DFT results

When LaBi3Cr4O12 [Pm] is calculated with r²SCAN + SOC, the MAE per unit volume is 0.0015 MJ/m³ and the magneto-crystalline anisotropy energy E_MCA is 0.0006 meV per magnetic atom.
We ran r²SCAN+rVV10 on the indium tin telluride In2SnTe2 [C2/m, monoclinic] and found that its ηQ(Sn) is 0.18.
We ran DFT-r2SCAN on the complex formed by N on the O site and F on the O site (NO–FO) in rhombohedral lanthanum aluminium oxide (remark: the host may rearrange around F_O–N_O(+2)) and found that its transition level ε(2+/+) measured from the VBM is 0.34 eV.
We ran r²SCAN+rVV10 with HSE06 band edges on Bi2Se3O10(11-1) on top of GST124(0001) (remark: this method missed its lab check) and found that its conduction-band edge of Bi2Se3O10 above that of GeSb2Te4 is 0.81 eV.
When a H interstitial (H_i) in Tl3BSe3 [P2_1/m, monoclinic] is calculated with DFT-HSE06, the transition level ε(+/-) measured from the VBM is 0.42 eV and the transition level ε(+/-) measured down from the CBM is 0.81 eV.
We ran r²SCAN+rVV10 on the strontium manganese gallium telluride Sr2MnGaTe5 [Cmc2_1, orthorhombic] and found that its rms vibrational amplitude of strontium along a single axis at T = 0 K is 0.049 Å, its rms vibrational amplitude of manganese along a single axis at T = 0 K is 0.053 Å, its rms vibrational amplitude of gallium along a single axis at T = 0 K is 0.046 Å and its rms vibrational amplitude of tellurium along a single axis at T = 0 K is 0.043 Å.
We ran DFT-r2SCAN on recoil-free γ-ray resonance absorption by iridium-193 in intermetallic IrPd2Al2 [Cmmm, orthorhombic] and found that its iridium quadrupole splitting Δ is 1.33 mm/s, its Vzz at the Ir nucleus is 8.56 ×10²¹ V/m² and its ηQ(Ir) is 0.17.
We ran DFT-r2SCAN on the cesium protactinium osmium oxide Cs2Pa3OsO12 [R-3m, rhombohedral] and found that its Vzz at the Os nucleus is 24.5 ×10²¹ V/m² and its ηQ(Os) is 0.95.
We ran HSE06 with a spin-orbit shift on In2Se3-tet on Bi2Te3 and found that its calculated band gap of Bi2Te3 is 0.439 eV and its calculated band gap of In2Se3-tet is 1.504 eV.
When intermetallic Mg2IrSn [P6_3/mmc, hexagonal] is calculated with DFT-r2SCAN, the Vzz at the Ir nucleus is -5.75 ×10²¹ V/m² and the ηQ(Ir) is 0.00.
We ran r²SCAN+U shifted to the HSE06 gap on Li2TlMnCl8 [P-1] and found that its E_onset (direct absorption, α = 10/μm) is 3.78 eV.
We ran r²SCAN+U on the silver copper iridium chloride AgCu2IrCl8 [P-1, triclinic] and found that its ηQ(Ag) is 0.81 and its ηQ(Cu) is 0.29.
When the barium niobium vanadium oxide BaNbVO6 [P3, trigonal] is calculated with DFT-r2SCAN, the rms vibrational amplitude of barium along a single axis at T = 0 K is 0.041 Å, the rms vibrational amplitude of niobium along a single axis at T = 0 K is 0.036 Å, the rms vibrational amplitude of vanadium along a single axis at T = 0 K is 0.041 Å and the rms vibrational amplitude of oxygen along a single axis at T = 0 K is 0.061 Å.
When the rubidium copper bromide Rb2Cu3Br8 [P-1, triclinic] is calculated with r²SCAN+rVV10, the effective electron mass at 4° to the a direction is 2.7 m_0, the effective electron mass at 15° to the ab-plane normal is 38 m_0 and the me* at 15° from b is 45 m_0.
When Y3NTe3 [P2_1/c, monoclinic] is calculated with r²SCAN + SOC, the intrinsic Seebeck coefficient at 600 K is 508 uV/K.
We ran r²SCAN with HSE06 band edges on Ni on the Nb site (NiNb) in potassium triniobate [Cmcm, orthorhombic] (8f site at (0, 0.37, 0.06), most favorable growth conditions for the defect) (remark: further charges may be stable) and found that its defect formation energy E^f for a mid-gap Fermi level is 3.71 eV.
When the francium sodium americium iodide Fr2NaAmI6 [Fm-3m, cubic] is calculated with r²SCAN+rVV10 shifted to the HSE06 gap, the E_onset (direct absorption, α = 10/μm) is 5.10 eV.
When interstitial H in BaTa2O6 [P-31m] (in the growth that favours it most) is calculated with r²SCAN with HSE06 band edges, the defect formation energy E^f for a mid-gap Fermi level is 0.56 eV.
When holes in 2-MnP4 [P-1] is calculated with HSE06 + SOC, the Seebeck coefficient at 600 K and a carrier concentration of 1e+18 cm⁻³ is 737 uV/K, the Seebeck coefficient at 600 K and a carrier concentration of 1e+19 cm⁻³ is 539 uV/K, the Seebeck coefficient at 600 K and a carrier concentration of 1e+20 cm⁻³ is 344 uV/K and the Seebeck coefficient at 600 K and a carrier concentration of 1e+21 cm⁻³ is 164 uV/K.
We ran r²SCAN + SOC on zirconium tritelluride [P2_1/m, monoclinic] (remark: The undoped crystal's own electrons and holes change the coefficient by 10 μV/K or more up to 10²¹ per cm³ at 300 K, up to 10²¹ at 600 K and up to 10²¹ at 900 K, and the second set's often at heavier doping and lower temperature too. Those values, of which some even have their sign reversed, hang on the overlap, and on giving electrons and holes the same relaxation time. r2SCAN can close a real gap. HSE06 gives these bands no gap) and found that its zero-doping Seebeck coefficient at 900 K in the third most conductive principal direction is -2 uV/K.
We ran r²SCAN + SOC on intermetallic RhPt9Zn2 [P4/mmm, tetragonal] and found that its Rh orbital moment for magnetization along the c axis is -0.002 μ_B and its mL(Rh) with spins along the a direction is 0.024 μ_B.
We ran r²SCAN+rVV10 shifted to the HSE06 gap on the francium vanadium sulfide FrVS3 [P-1, triclinic] and found that its calculated energy difference ΔE (absorption onset minus band gap) is 0.03 eV, its E_onset (direct absorption, α = 10/μm) is 1.72 eV, its coefficient of direct absorption for 589 nm light is 12 per μm and its ideal solar conversion efficiency of a 0.5 micron thick PV cell without phonon-assisted absorption is 29.6 %.
When the barium copper oxide Ba2Cu2O5 [Pna2_1, orthorhombic] is calculated with r²SCAN + SOC (remark: The undoped crystal's own electrons and holes change the coefficient by 10 μV/K or more up to 10¹⁹ per cm³ at 900 K, and the second set's often at heavier doping and lower temperature too. Those values, of which some even have their sign reversed, hang on the gap, and on giving electrons and holes the same relaxation time. r2SCAN usually makes a gap too narrow; The holes are so heavy that they may hop rather than move in bands, which the calculation assumes), the intrinsic thermopower at 600 K with a scattering rate proportional to the density of states is -960 uV/K.
When Re on Mo's site in MgMoN2 [P63/mmc] (in the growth that favours it most) is calculated with r²SCAN with HSE06 band edges, the defect formation energy E^f for a mid-gap Fermi level is 0.55 eV.